Calculated properties

Calculations on WCSi in I4mm with r2SCAN meta-GGA yield an E_f of 0.52 eV atom⁻¹.
With GGA-PBEsol, we obtain for rhombohedral NbZr2B6 in R-3m, no. 166 an E_f of -0.99 eV atom⁻¹.
With GGA-PBEsol, we obtain for cubic Ir3Nb in Pm-3m, no. 221 an E_f of -0.62 eV atom⁻¹.
With GGA-PBE, we obtain for rhombohedral Nb2LiNaO6 in R3, no. 146 an E_f of -2.54 eV atom⁻¹.